DFT results

hybrid DFT (HSE06) run on BaS3 (Aea2) finished: ΔHf = -1.19 eV atom⁻¹
DFT-LDA run on VNiGe (P21/m), (010)-oriented surface, 10.1 Å thick layer finished: mean density of states in a window of roughly ±0.2 eV centred on EF = 0.789 states/eV per atom
BEEF-vdW run on BaLaNiRuO6 (I-4), iron substituting for ruthenium (Fe_Ru), 1/4 substitution finished: total spin magnetic moment of the cell = 19.91 μ_B, largest local magnetic moment (spin contribution) = 2.635 μ_B
HSEsol run on CdNiF4, (010) film, about 10 Å thick ({110} on the underlying tetragonal axes) finished: electron affinity = 4.65 eV
DFT (r2SCAN) run on CoNi3B4 (Cm) finished: ΔHf = -0.26 eV atom⁻¹
DFT (PBEsol) run on CoPt2Ni (R-3m), (11-20)-oriented surface, 8.0 Å thick layer finished: mean density of states in a window of roughly ±0.2 eV centred on EF = 1.318 states/eV per atom, spin polarization near the Fermi level = -58.35 %, largest local magnetic moment (spin contribution) = 2.095 μ_B
rVV10 run on SbBrCl3 (P1), tellurium substituting for bromine (Te_Br) (site 1 of 2), 1/6 substitution finished: computed max. energy gap near EF = 1.514 eV, computed HOMO-LUMO gap = 0.549 eV
DFT (PBEsol) run on Mg2Ni3B (R-3m), neutral Ni vacancy, 24-atom cell, from the pure elements finished: energy of formation = 1.84 eV
DFT (PBEsol) run on NpIr2Si2 (P4/nmm), Zn substituting for Si (5-fold site), 12.5% Zn (remark: not the ground state) finished: lattice constant a = 4.103 Å, c lattice constant = 9.794 Å, average bond length at the dopant site (5 nearest neighbors) = 2.493 Å, volume change per atom = 0.880 %
PET-OMAD-S (machine-learned potential) run on lithium cadmium borate (P-1), (001)-oriented surface, 11.0 Å thick layer finished: specific surface energy = 0.31 J m⁻²
hybrid DFT (HSE06) run on MgY2HfO6 (P21/c), F substituting for O (site 3 of 3), 1 in 24 finished: ΔE_sub = 2.02 eV
hybrid DFT (HSE06) run on Sr2As (I4/mmm), phosphorus substituting for arsenic (P_As), 1/10 substitution (remark: doubtful: it includes the strain energy of another functional's geometry) finished: ΔE_sub = 0.38 eV